{"formula": "cyclo[C(CHC)CHCHCHCH] adsorbed on Rh(111) precovered with 4.0 CO per nm²", "case": "slab cell with a surface area of 1.01 nm²", "xc": "rev-vdW-DF2", "d_min(C–Rh), adsorbate C to surface Rh [Å]": 1.95, "max. C-C bond length (adsorbate) [Å]": 1.49}
{"formula": "adsorbed CHNH on the Si-terminated (011) surface of MnP-type RhSi (axis convention b < a < c)", "xc": "rev-vdW-DF2", "d_min(C–Rh), adsorbate C to surface Rh [Å]": 2.00, "d_min(N–Si), adsorbate N to surface Si [Å]": 1.84, "C–H bond length in the adsorbate [Å]": 1.10, "C–N bond length in the adsorbate [Å]": 1.32, "N–H bond length in the adsorbate [Å]": 1.02}
{"formula": "star-C4 adsorbed on Al/Rh-terminated RhAl(110)", "case": "star-C4: three bare carbon atoms around a fourth", "xc": "rev-vdW-DF2", "d_min(C–Rh), adsorbate C to surface Rh [Å]": 2.04, "d_min(C–Al), adsorbate C to surface Al [Å]": 2.03, "r(C–C) within the adsorbate [Å]": 1.46}